We ran r2SCAN meta-GGA on an In atom (bonded to 5 O; 3.61 Å from the defect) at an O vacancy holding one H (charge -1; as H on metal; the missing O was bonded to 1 In, 1 Ga and 1 Zn; nearest metals Ga at 1.7 Å, Zn at 1.9 Å, Zn at 2.9 Å, In at 3.2 Å and In at 3.6 Å) in low-density non-crystalline InGaZnO₄ (mass density 5.24 g/cm³) (remark: such values missed their lab check, which had only other elements; a learned potential made the glass; it may ionize in a larger cell; metals trap two of the electrons, and in HSE06 such forms are almost never as stable as charge +1) and found that its ¹¹⁵In nuclear quadrupole coupling constant (C_Q) is 229 MHz and its ηQ is 0.62.